Calculated properties

We ran HISS on the F-decorated V_N near the interface between SiO$_{2}$ and the polar GaN surfaces (depth 5.9 Å in the GaN, N-polar (000$\bar{1}$) face against SiO$_{2}$, interface 2) (remark: one site in one model; shallow levels aren't counted) and found that its stable charge with the Fermi level at the VBM of GaN is 2 e and its stable charge with the Fermi level at the CBM of GaN is 0.00 e.

We ran r²SCAN+rVV10 on a near-interfacial As-centered dangling bond (back-bond atoms: 2 Ga) in Al$_{2}$O$_{3}$-covered, As-terminated GaAs(001) (0.7 Å into the GaAs from interface 1, the upper As-terminated (001) face of GaAs against Al2O3, total charge 0, reaction: As-H + H′2 → As-H′ + HH′) (remark: one path at one site in one model; an end point may not be fully relaxed; more than one step, with one saddle converged; the path dips below its end; not checked against measurements) and found that its reverse barrier is 1.09 eV.

We ran r²SCAN+rVV10 on HfO$_{2}$ + 18.8 at.% Tb (cation basis), orthorhombic Pbca, antipolar, with 4.69% of O sites empty to balance the dopant charge (zero stress, one Hf$_{26}$Tb$_{6}$O$_{61}$ special quasirandom structure (SQS)) (remark: a more distorted form of the stress-free antipolar phase is lower) and found that its effective coordination number of Tb is 6.6, its mean bond length of Tb is 2.302 Å, its effective coordination number of Hf is 6.5, its mean bond length of Hf is 2.125 Å, its effective coordination number of O is 3.4 and its mean bond length of O is 2.145 Å.

We ran PBEsol on transgranular (lattice) diffusion of Be in fcc Rh (remark: the same calculation in r2SCAN missed its lab check) and found that its activation energy including any defect formation is 3.36 eV.